Simulation summary

According to r2SCAN meta-GGA, monoclinic C3Ge2PbSi3Sn3 in Cm (remark: doubtful: the cell and its end members may not have kept one structure) has an energy of mixing from GeSiCSn and PbSiCSn in the Cm structure of 54.2 meV/atom.